- intermetallic Y<sub>2</sub>MgPt<sub>3</sub>Ga<sub>4</sub> (P-4m2, no. 115): r2SCAN volume-normalised absorption cross-section of a small spherical particle in water over 400–700 nm 25 μm²/μm³, volume-normalised absorption cross-section of a small spherical particle in water over 700–1350 nm 5.2 μm²/μm³
- calcium lanthanum iron oxide CaLaFe<sub>2</sub>O<sub>6</sub> (Pmn2<sub>1</sub>, no. 31): r²SCAN+U DOS at the Fermi level 0.12 per eV per atom
- Fr2NbAt6 (I4/mmm): r²SCAN+rVV10 first-neighbor distance r(Nb–At) 2.87 Å, first-neighbor distance r(Fr–At) 4.15 Å
- potassium sodium beryllium chloride KNaBeCl<sub>4</sub> (P2<sub>1</sub>/m, no. 11): r²SCAN+rVV10 ΔE(VB1–VB2) 0.13 eV
- intermetallic La<sub>5</sub>Ag<sub>5</sub>Zn<sub>2</sub> (C2/m, no. 12): r2SCAN imaginary dielectric function ε<sub>2</sub> (interband only) at 0.5 eV 100, imaginary dielectric function ε<sub>2</sub> (interband only) at 0.75 eV 64, imaginary dielectric function ε<sub>2</sub> (interband only) at 1 eV 44, imaginary dielectric function ε<sub>2</sub> (interband only) at 1.25 eV 29, imaginary dielectric function ε<sub>2</sub> (interband only) at 1.5 eV 22, imaginary dielectric function ε<sub>2</sub> (interband only) at 2 eV 11
- CoNi6Rh2 (C2/m): r2SCAN ΔH<sub>f</sub> 0.02 eV per atom
- titanium nickel palladium antimonide Ti<sub>3</sub>Ni<sub>2</sub>Pd<sub>2</sub>Sb<sub>4</sub> (Pm, no. 6): r2SCAN (remark: metallic, and in good metals electrons carry most of the heat) B/G 2.66, v<sub>l</sub> 4.68 km s⁻¹, transverse elastic wave velocity v<sub>t</sub> 2.34 km s⁻¹, v<sub>m</sub> 2.63 km s⁻¹, θ<sub>D</sub> 297 K, minimum lattice contribution to the thermal conductivity 0.75 W/m-K
- lithium nickel palladium oxide LiNiPdO<sub>4</sub> (Imma, no. 74): r²SCAN+U magnitude of the Ni quadrupole coupling constant 24.2 MHz, highest NQR transition frequency for Ni 12.2 MHz
- monoclinic LiAg2US4 (P2/m, monoclinic): r2SCAN maximum local spin magnetic moment μ<sub>spin</sub> within a sphere 1.25 μB
- RuSrAsF (P4/nmm, no. 129): r2SCAN λ at the reflectance dip 430 nm, reflectance at the dip 28 %
- Cr2Rh (Fd-3m): r2SCAN (remark: metallic, and in good metals electrons carry most of the heat) B/G 2.10, v<sub>l</sub> 6.86 km s⁻¹, transverse elastic wave velocity v<sub>t</sub> 3.70 km s⁻¹, v<sub>m</sub> 4.13 km s⁻¹, θ<sub>D</sub> 535 K, minimum lattice contribution to the thermal conductivity 1.5 W/m-K
- K<sub>2</sub>Mo<sub>2</sub>O<sub>11</sub>Se<sub>2</sub> (Pnma, no. 62): r2SCAN occupation n_3p per K atom 6.0, occupied K 3p band centre relative to the VBM -10.87 eV, occupation n_4d per Mo atom 3.4, occupied Mo 4d band centre relative to the VBM -4.04 eV, occupation n_4p per Se atom 2.1, occupied Se 4p band centre relative to the VBM -4.50 eV
- Eu2BN2Cl (R-3m): r2SCAN imaginary dielectric function ε<sub>2</sub> (interband only) at 3 eV 1.1, imaginary dielectric function ε<sub>2</sub> (interband only) at 5 eV 2.4
- magnesium cadmium telluride Mg<sub>2</sub>CdTe<sub>3</sub> (Cc, no. 9): r²SCAN+rVV10 shifted to the HSE06 gap n<sub>∞</sub> 2.39, optical dielectric constant 5.73, index of refraction at 589 nm 2.58, Δn (long-wavelength limit) 0.004, optical birefringence at 589 nm 0.008, lowest photon energy with direct absorption coefficient α<sub>dir</sub> ≥ 1 μm⁻¹ 2.74 eV
- magnesium zirconium niobium nitride Mg<sub>4</sub>ZrNb<sub>3</sub>N<sub>8</sub> (R-3m, no. 166): r2SCAN mean atoms-in-molecules (AIM) charge on Mg 1.73 e, mean atoms-in-molecules (AIM) charge on Zr 2.22 e, mean atoms-in-molecules (AIM) charge on Nb 2.14 e, mean atoms-in-molecules (AIM) charge on N -1.95 e
- La3Hf2N6 (I4/mmm): r2SCAN μ_0M_s 0.066 T, spin polarization ratio at the Fermi level -87 %
- barium cadmium iridium oxide Ba<sub>3</sub>CdIrO<sub>6</sub> (R-3c, no. 167): r2SCAN magnetic moment per atom 0.09 Bohr magnetons per atom
- copper magnesium aluminum selenide Cu<sub>2</sub>MgAlSe<sub>4</sub> (I-42m, no. 121): r2SCAN atomic volume 22.5 Å^3/atom
- Rb3CaCe3S8 (R-3m): r²SCAN+rVV10 local magnetic moment on Ce 0.39 μB
- platinum rhodium antimonide Pt<sub>2</sub>RhSb (P4/mmm, no. 123): r2SCAN optical reflectivity R at 450 nm 60 %, optical reflectivity R at 550 nm 62 %, optical reflectivity R at 633 nm 63 %, optical reflectivity R at 650 nm 63 %
- intermetallic BaNi<sub>2</sub>Rh (R-3m, no. 166): r2SCAN volume-normalised absorption cross-section of a small spherical particle in water over 400–700 nm 16 μm²/μm³, volume-normalised absorption cross-section of a small spherical particle in water over 700–1350 nm 2.8 μm²/μm³
- intermetallic BaLaIn (P4/nmm, no. 129): r2SCAN mean atoms-in-molecules (AIM) charge on Ba 0.76 e, mean atoms-in-molecules (AIM) charge on La 0.83 e, mean atoms-in-molecules (AIM) charge on In -1.59 e
- SiCCl<sub>3</sub>F<sub>3</sub> (C2/m, no. 12): r²SCAN+rVV10 ΔH<sub>f</sub> -1.59 eV per atom
- Zn<sub>3</sub>OF<sub>4</sub> (Cc, no. 9): r2SCAN ΔH<sub>f</sub> -2.26 eV per atom
- iron dibromide (Ibam, no. 72): r²SCAN+U+rVV10 shifted to the HSE06 gap lowest photon energy with direct absorption coefficient α<sub>dir</sub> ≥ 1 μm⁻¹ 3.75 eV, computed absorption threshold measured from the band-gap energy 0.22 eV, lowest photon energy with direct absorption coefficient α<sub>dir</sub> ≥ 10 μm⁻¹ 4.42 eV, α<sub>direct</sub> at λ = 589 nm 0.00 per μm, ideal solar cell efficiency for a 0.5 μm thick absorber with direct absorption only 0.5 %
- intermetallic VCrRu (P3m1, no. 156): r2SCAN magnetic moment per atom 0.33 Bohr magnetons per atom
- calcium metastannate (I4/mcm, no. 140): r2SCAN occupation n_5s per Sn atom 0.6, occupied Sn 5s band centre relative to the VBM -6.41 eV, occupation n_5p per Sn atom 0.9, occupied Sn 5p band centre relative to the VBM -3.58 eV, occupation n_2p per O atom 5.2, occupied O 2p band centre relative to the VBM -1.66 eV
- LaInS3 (Pnma): r2SCAN stiffness matrix element C<sub>11</sub> 108 GPa, stiffness matrix element C<sub>12</sub> 52.6 GPa, stiffness matrix element C<sub>13</sub> 58.9 GPa, stiffness matrix element C<sub>22</sub> 135 GPa, stiffness matrix element C<sub>23</sub> 57.2 GPa, stiffness matrix element C<sub>33</sub> 141 GPa
- C<sub>7</sub>H<sub>2</sub>NBr<sub>2</sub>Cl (P2<sub>1</sub>/m, no. 11): r²SCAN+rVV10 shifted to the HSE06 gap lowest photon energy with direct absorption coefficient α<sub>dir</sub> ≥ 1 μm⁻¹ 4.12 eV, computed absorption threshold measured from the band-gap energy 0.10 eV, lowest photon energy with direct absorption coefficient α<sub>dir</sub> ≥ 10 μm⁻¹ 4.23 eV, α<sub>direct</sub> at λ = 589 nm 0.00 per μm, ideal solar cell efficiency for a 0.5 μm thick absorber with direct absorption only 0.0 %
- intermetallic ScPd<sub>14</sub>Cu (P4/mmm, no. 123): r2SCAN atomic volume 14.9 Å^3/atom
- intermetallic SrZrRh<sub>2</sub> (P4/mmm, no. 123): r2SCAN N_4d(E<sub>F</sub>) of Sr in states/(eV·Sr atom) 0.25, N_4d(E<sub>F</sub>) of Zr in states/(eV·Zr atom) 0.28, N_4d(E<sub>F</sub>) of Rh in states/(eV·Rh atom) 0.25
- yttrium mercury oxide Y<sub>2</sub>HgO<sub>4</sub> (C2/m, no. 12): HSE06 computed min. direct gap 3.82 eV, computed electronic band gap E<sub>g</sub> with SOC included 3.73 eV, computed minimum direct band gap with spin-orbit coupling 3.85 eV